transition-state theory on rev-vdW-DF2//r2SCAN+rVV10 gives trichloro(cyclopentadienyl)hafnium adsorbed on a full inhibitor layer of acetylacetone (enol) (bound by Hacac + OH* → C5H7O2* + H2O; 3.3 per nm²) on amorphous HfO2 film surface with an areal OH density of 6.7/nm² (cell footprint 1.19 nm², gas pressure set to 10 Pa) (remark: not checked against measurements; one patch of a glass that a learned potential made; with estimated vibrations) a log10 θeq of the intact molecule at 250 °C, neglecting reactions of -9.8.

transition-state theory on rev-vdW-DF2//r2SCAN+rVV10 gives bis(cyclopentadienyl)ruthenium adsorbed on low-cristobalite SiO2(101) carrying 4.9 surface-bound NH2 species per nm² (cell footprint 1.63 nm², gas pressure set to 10 Pa) (remark: not checked against measurements; the slab has a lower form; the surface is metastable, as it has a lower form) a log10 θeq of the intact molecule at 250 °C, neglecting reactions of -6.8.

transition-state theory on rev-vdW-DF2//r2SCAN+rVV10 predicts that tricarbonyl(trimethylenemethane)ruthenium adsorbed on a full inhibitor layer of (dimethylamino)trimethylsilane (bound by SiMe3(NMe2) → SiC5H14N* + ½ H2; 1.9 per nm²), less one molecule per cell, on bare (111) face of iridium (cell footprint 1.59 nm², gas pressure set to 10 Pa) (remark: not checked against measurements; with estimated vibrations) has a log10 θeq of the intact molecule at 250 °C, neglecting reactions of -5.3.

transition-state theory on r2SCAN+rVV10 gives H2 adsorbed on amorphous MoO3 with 4.1 OH per nm² (a model of molybdenum's native oxide), carrying the product of O-H* + Ru(tmm)(CO)3 → O-Ru(CO)3(tmm·H)* (cell footprint 1.46 nm², gas pressure set to 10 Pa) (remark: not checked against measurements; one patch of a glass that a learned potential made) a log10 θeq of the intact molecule at 250 °C, neglecting reactions of -5.8.

transition-state theory on rev-vdW-DF2//r2SCAN+rVV10 gives tetrakis(dimethylamido)hafnium adsorbed on a full inhibitor layer of aniline (bound by aniline → C6H6N* + ½ H2; 3.5 per nm²), less one molecule per cell, on W(110), with half a layer of O in threefold hollows (2×1) (1.70 nm² cell, gas at 10 Pa) (remark: not checked against measurements; with estimated vibrations) a log10 θeq of the intact molecule at 250 °C, neglecting reactions of -7.5.

transition-state theory on rev-vdW-DF2//r2SCAN+rVV10 predicts that isopropoxodimethylaluminium adsorbed on a full inhibitor layer of acetylacetone (enol) (bound by Hacac → C5H7O2* + ½ H2; 2.7 per nm²) on bare Cu(111) (1.48 nm² cell, gas at 10 Pa) (remark: not checked against measurements; the inhibitors move aside, over an unknown barrier; with estimated vibrations) has a log10 θeq of the intact molecule at 250 °C, neglecting reactions of -3.7.

transition-state theory on rev-vdW-DF2//r2SCAN+rVV10 predicts that tricarbonyl(trimethylenemethane)ruthenium adsorbed on a full inhibitor layer of butylsilane (bound by SiH3(nBu) → SiC4H11* + ½ H2; 5.6 per nm²) on clean TiN(100) surface (cell footprint 1.78 nm², gas pressure set to 10 Pa) (remark: not checked against measurements; its electronic state is in doubt; with estimated vibrations) has a log10 θeq of the intact molecule at 250 °C, neglecting reactions of -12.0.

transition-state theory on r2SCAN+rVV10 gives H2 adsorbed on amorphous WO3 with 4.1 OH per nm² (a model of tungsten's native oxide), carrying the product of O-H* + MoOF4 → O-MoOF3* + HF (1.46 nm² cell, gas at 10 Pa) (remark: not checked against measurements; one patch of a glass that a learned potential made; the precursor's own reaction is doubtful) a log10 θeq of the intact molecule at 250 °C, neglecting reactions of -7.0.

transition-state theory on r2SCAN+rVV10 gives tricarbonyl(2,3-dimethylbutadiene)ruthenium adsorbed on amorphous InGaZnO4 with 6.9 OH per nm² (1.16 nm² cell, gas at 10 Pa) (remark: not checked against measurements; one patch of a glass that a learned potential made; the slab has a lower form) a log10 θeq of the intact molecule at 250 °C, neglecting reactions of -6.0.

transition-state theory on rev-vdW-DF2//r2SCAN+rVV10 gives tetrakis(dimethylamido)hafnium adsorbed on a full inhibitor layer of butanethiol (bound by BuSH → C4H9S* + H*; 2.5 per nm²) on clean TiC(100) surface (cell footprint 1.21 nm², gas pressure set to 10 Pa) (remark: not checked against measurements; with estimated vibrations) a log10 θeq of the intact molecule at 250 °C, neglecting reactions of -8.2.

transition-state theory on r2SCAN+rVV10 predicts that MoCl5 adsorbed on a full inhibitor layer of aniline (bound by aniline → C6H6N* + ½ H2; 3.9 per nm²), less one molecule per cell, on Mo(110)-(2×1)-O (0.5 ML, threefold hollow sites) (cell footprint 1.82 nm², gas pressure set to 10 Pa) (remark: not checked against measurements; the adsorbed precursor is ionized, so this holds only at about one per cell; with estimated vibrations) has a log10 θeq of the intact molecule at 400 °C, neglecting reactions of -3.6.

transition-state theory on rev-vdW-DF2//r2SCAN+rVV10 predicts that tricarbonyl(trimethylenemethane)ruthenium adsorbed on 2×1 reconstruction of Si(100) with one OH and one H coadsorbed on each dimer and OH at the same end of every dimer in a row (cell footprint 1.18 nm², gas pressure set to 10 Pa) (remark: not checked against measurements) has a log10 θeq of the intact molecule at 250 °C, neglecting reactions of -9.3.

transition-state theory on r2SCAN+rVV10 gives tris(acetylacetonato)rhodium adsorbed on a full inhibitor layer of aniline (bound by aniline → C6H6N* + ½ H2; 1.9 per nm²) on bare (0001) face of ruthenium (cell footprint 1.57 nm², gas pressure set to 10 Pa) (remark: not checked against measurements; with estimated vibrations) a log10 θeq of the intact molecule at 250 °C, neglecting reactions of -6.0.

transition-state theory on r2SCAN+rVV10 predicts that bis(ethylcyclopentadienyl)ruthenium adsorbed on bare NiAl(110) (0.92 nm² cell, gas at 10 Pa) (remark: not checked against measurements; crowded by its periodic images) has a log10 θeq of the intact molecule at 250 °C, neglecting reactions of -4.6.

transition-state theory on HSE06-D3(BJ)//r2SCAN+rVV10 gives Si3H8 adsorbed on bare Si0.5Ge0.5(100), with buckled dimers (p(2×2)) (1.22 nm² cell, gas at 10 Pa) (remark: not checked against measurements; one random arrangement of the alloy) a log10 θeq of the intact molecule at 250 °C, neglecting reactions of -3.6.

transition-state theory on rev-vdW-DF2//r2SCAN+rVV10 predicts that tricarbonyl(trimethylenemethane)ruthenium adsorbed on a full inhibitor layer of 3-hexyne (bound by hexyne → C6H10*; 0.6 per nm²) on amorphous-like RuO2 layer on Ru(0001) with 3.8 surface OH per nm² (modelling Ru's native oxide) (cell footprint 1.57 nm², gas pressure set to 10 Pa) (remark: not checked against measurements; its electronic state is in doubt; one patch of a glass that a learned potential made; with estimated vibrations) has a log10 θeq of the intact molecule at 250 °C, neglecting reactions of -7.0.